* trigonal AuSrSi in P3m1, #156, V_Si^0, 54-atom cell, from the pure elements: r²SCAN+D4+SOC (remark: doubtful: it includes the strain energy of another functional's geometry) E_form 1.24 eV